DFT results

At the DFT-HSE06 level, Ir(Hf) in baddeleyite-type hafnium(IV) oxide (charge -2, spin 1/2, about C1 symmetry, nucleus: O with 1 Ir at 1.99 Å and 3 Hf at 2.11 to 2.25 Å, 1.99 Å from the atom with the most spin) (remark: this charge is never the stable one) shows an isotropic ¹⁷O hyperfine coupling a of -6.77 MHz, an axial ¹⁷O hyperfine coupling b (A∥ = a + 2b) of -9.52 MHz, a quadrupole coupling eQVzz/h of ¹⁷O of -2.48 MHz, a field-gradient asymmetry η of 0.65, a net spin on the atom (in its Voronoi cell) of 0.062 electrons and a net s spin on the atom (in its PAW sphere) of 0.001 electrons.